Simulation summary

With DD-PBE0, we obtain for interstitial O in amorphous InGaZnO4 (cooling rate of 270 × 10¹² K/s) (where the defect of charge 0 is a peroxide species, first O coordinated to Ga at 1.95 Å and Zn at 2.02 Å, second to Zn at 1.95 Å and In at 2.15 Å) (remark: a learned potential made the glass; not checked against measurements, and a related check on crystals missed; one site in one model) a transition level (0/-2) below E_c of 1.40 eV and a transition level (0/-2) above E_v of 2.10 eV.